We ran ωB97M-V//r2SCAN+rVV10 on the reaction Zn* + 2 F* + 2 SiCl4(g) → ZnCl2(g) + 2 SiFCl3(g) at the added Zn atom (originally bonded to 5 F) on ZnF2(110) with one added ZnF2 unit (lateral cell area of 1.65 nm²) (remark: r2SCAN+rVV10 missed its lab check on which materials etch) and found that its overall reaction energy per atom removed is 0.01 eV. We ran ωB97M-V//r2SCAN+rVV10 on the reaction Hf* + 4 F* + Si(CH3)3(OCH3)(g) → Hf vacancy + HfF3(OCH3)(g) + SiF(CH3)3(g) at a top Hf atom (originally bonded to 5 F and 1 O) on amorphous HfO2 with 6.7 F per nm² (1.19 nm² cell) (remark: r2SCAN+rVV10 missed its lab check on which materials etch; one patch of a glass that a learned potential made; the surface is metastable, as it has a lower form) and found that its overall reaction energy per atom removed is 4.31 eV. When the reaction Zr* + 4 F* + 2 HNMe2(g) → Zr vacancy + ZrF2(NMe2)2(g) + 2 HF(g) at a top Zr atom (originally bonded to already come out onto the surface, 6.4 Å from its site, and has 6 F) on fluorinated monoclinic ZrO2(-111), with 18.0 F per nm² (in a rebuilt form of the surface, 1.33 nm² cell) is calculated with RPBE//r2SCAN+rVV10 (remark: r2SCAN+rVV10 missed its lab check on which materials etch; the surface has many rebuilt forms, and lower ones may exist; the surface is metastable, as it has a lower form), the overall reaction energy per atom removed is 3.38 eV. When the etch reaction ZrF4(s) + 2 C2H6(g) → ZrF2(C2H5)2(g) + 2 HF(g) of solid ZrF4 in C2/c is calculated with HSE06-D3(BJ)//r2SCAN+rVV10 (remark: only r2SCAN+rVV10 has a lab check's verdict), the overall reaction energy per atom removed is 7.08 eV. When the reaction In* + 3 F* + Sn(acac)2(g) → In vacancy + InF2(acac)(g) + SnF(acac)(g) at a top In atom (originally bonded to 6 F) on (01-12) facet of InF3 (lateral cell area of 1.17 nm²) is calculated with HSE06-D3(BJ)//r2SCAN+rVV10 (remark: r2SCAN+rVV10 missed its lab check on which materials etch), the overall reaction energy per atom removed is 3.69 eV. When the reaction Ga* + 3 F* + SiI4(g) → Ga vacancy + GaF2I(g) + SiFI3(g) at a top Ga atom (originally bonded to 3 F and 2 O) on fluorinated β-Ga2O3 (010) surface with an F coverage of 11.6 nm⁻² (lateral cell area of 1.37 nm²) is calculated with RPBE//r2SCAN+rVV10 (remark: r2SCAN+rVV10 missed its lab check on which materials etch; the surface is metastable, as it has a lower form), the overall reaction energy per atom removed is 1.09 eV. When the etch reaction MgCl2(s) + 2 NH3(g) → Mg(NH2)2(g) + 2 HCl(g) of bulk MgCl2 in R-3m is calculated with ωB97M-V//r2SCAN+rVV10 (remark: only r2SCAN+rVV10 has a lab check's verdict), the overall reaction energy per atom removed is 5.70 eV. When the reaction Zr* + 4 F* + Si(CH3)3(OCH3)(g) → Zr vacancy + ZrF3(OCH3)(g) + SiF(CH3)3(g) at a top Zr atom (originally bonded to already come out onto the surface, 6.4 Å from its site, and has 6 F) on surface-fluorinated monoclinic ZrO2(-111) (F coverage: 18.0 atoms/nm²) (reconstructed surface, 1.33 nm² cell) is calculated with HSE06-D3(BJ)//r2SCAN+rVV10 (remark: r2SCAN+rVV10 missed its lab check on which materials etch; the surface has many rebuilt forms, and lower ones may exist; the surface is metastable, as it has a lower form), the overall reaction energy per atom removed is 2.27 eV. We ran rev-vdW-DF2//r2SCAN+rVV10 on the reaction Ga* + 3 F* + 3 HCl(g) → Ga vacancy + GaCl3(g) + 3 HF(g) at a top Ga atom (originally bonded to 5 F) on 5-fold site on the GaF3(01-12) surface (lateral cell area of 2.01 nm²) (remark: r2SCAN+rVV10 missed its lab check on which materials etch) and found that its overall reaction energy per atom removed is 2.62 eV. We ran rev-vdW-DF2//r2SCAN+rVV10 on the etch reaction ScF3(s) + CH4(g) → ScF2(CH3)(g) + HF(g) of solid ScF3 in Pm-3m (remark: only r2SCAN+rVV10 has a lab check's verdict) and found that its overall reaction energy per atom removed is 5.89 eV. When the reaction In* + 3 F* + HNMe2(g) → In vacancy + InF2(NMe2)(g) + HF(g) at a top In atom (originally bonded to 3 O and 3 F) on In2O3(111) (bixbyite, Ia-3, fluorinated surface, 3.4 F/nm²) (lateral cell area of 1.78 nm²) is calculated with HSE06-D3(BJ)//r2SCAN+rVV10 (remark: r2SCAN+rVV10 missed its lab check on which materials etch), the overall reaction energy per atom removed is 6.49 eV. We ran rev-vdW-DF2//r2SCAN+rVV10 on the reaction Hf* + 4 F* + 3 SiBr4(g) → Hf vacancy + HfFBr3(g) + 3 SiFBr3(g) at a top Hf atom (originally bonded to 6 F) on amorphous HfOF2 (a-HfOF2) (lateral cell area of 1.39 nm²) (remark: r2SCAN+rVV10 missed its lab check on which materials etch; one site of one small amorphous model) and found that its overall reaction energy per atom removed is 1.47 eV. When the etch reaction CoCl2(s) + 2 CH3OH(g) → Co(OCH3)2(g) + 2 HCl(g) of solid CoCl2 in R-3m is calculated with HSE06-D3(BJ)//r2SCAN+rVV10 (remark: only r2SCAN+rVV10 has a lab check's verdict), the overall reaction energy per atom removed is 4.02 eV. When the reaction Al* + 3 F* + 2 HCl(g) → Al vacancy + AlFCl2(g) + 2 HF(g) at a top Al atom (originally bonded to 3 O and 3 F) on fluorinated α-Al2O3(0001) with 15.3 F/nm² (lateral cell area of 1.37 nm²) is calculated with r2SCAN+rVV10 (remark: this method missed its lab check on which materials etch), the overall reaction energy per atom removed is 5.29 eV. We ran HSE06-D3(BJ)//r2SCAN+rVV10 on the reaction Al* + 3 F* + 3 Zn(C2H5)2(g) → Al vacancy + Al(C2H5)3(g) + 3 ZnF(C2H5)(g) at a top Al atom (originally bonded to 4 F and 2 O) on amorphous AlOF (a-AlOF) (reconstructed surface, 1.39 nm² cell) (remark: r2SCAN+rVV10 missed its lab check on which materials etch; one site of one small amorphous model) and found that its overall reaction energy per atom removed is 7.49 eV. When the reaction La* + 3 F* + CH3OH(g) → La vacancy + LaF2(OCH3)(g) + HF(g) at a top La atom (originally bonded to 9 F) on (0001) facet of LaF3 (lateral cell area of 1.33 nm²) is calculated with ωB97M-V//r2SCAN+rVV10 (remark: r2SCAN+rVV10 missed its lab check on which materials etch), the overall reaction energy per atom removed is 7.13 eV. When the etch reaction AlF3(s) + 3 H(Me2amd)(g) → Al(Me2amd)3(g) + 3 HF(g) (Me2amd = N,N'-dimethylacetamidinate) of solid AlF3 in R-3c is calculated with RPBE//r2SCAN+rVV10 (remark: only r2SCAN+rVV10 has a lab check's verdict), the overall reaction energy per atom removed is 3.36 eV. When the reaction Zr* + 4 F* + Hacac(g) → Zr vacancy + ZrF3(acac)(g) + HF(g) at a top Zr atom (originally bonded to 6 F) on ZrF4(-111) in the β phase (lateral cell area of 1.80 nm²) is calculated with HSE06-D3(BJ)//r2SCAN+rVV10 (remark: r2SCAN+rVV10 missed its lab check on which materials etch), the overall reaction energy per atom removed is 2.19 eV. We ran r2SCAN+rVV10 on the reaction Zn* + 2 F* + Si(CH3)3(OCH3)(g) → Zn vacancy + ZnF(OCH3)(g) + SiF(CH3)3(g) at a top Zn atom (originally bonded to 4 F and 1 O) on fluorinated wurtzite ZnO(10-10) with 11.9 F/nm² (lateral cell area of 1.34 nm²) (remark: this method missed its lab check on which materials etch; the surface is metastable, as it has a lower form) and found that its overall reaction energy per atom removed is 2.58 eV. When the etch reaction NiCl2(s) + 2 pyridine(g) → NiCl2(py)2(g) (py = pyridine) of solid NiCl2 in R-3m is calculated with HSE06-D3(BJ)//r2SCAN+rVV10 (remark: only r2SCAN+rVV10 has a lab check's verdict; a structure isn't fully relaxed; another spin state is close in energy), the overall reaction energy per atom removed is -0.08 eV. When the reaction Hf* + 4 F* + 2 CH4(g) → Hf vacancy + HfF2(CH3)2(g) + 2 HF(g) at a top Hf atom (originally bonded to 6 F) on amorphous HfF4 (a-HfF4) (lateral cell area of 1.39 nm²) is calculated with ωB97M-V//r2SCAN+rVV10 (remark: r2SCAN+rVV10 missed its lab check on which materials etch; one site of one small amorphous model), the overall reaction energy per atom removed is 7.61 eV. When the etch reaction YF3(s) + 2 CH4(g) → YF(CH3)2(g) + 2 HF(g) of solid YF3 in Pnma is calculated with RPBE//r2SCAN+rVV10 (remark: only r2SCAN+rVV10 has a lab check's verdict), the overall reaction energy per atom removed is 7.95 eV. We ran r2SCAN+rVV10 on the reaction Li* + F* + Sn(acac)2(g) → Li vacancy + Li(acac)(g) + SnF(acac)(g) at a top Li atom (originally bonded to 5 F) on (100) facet of LiF (lateral cell area of 1.18 nm²) (remark: this method missed its lab check on which materials etch) and found that its overall reaction energy per atom removed is 3.24 eV.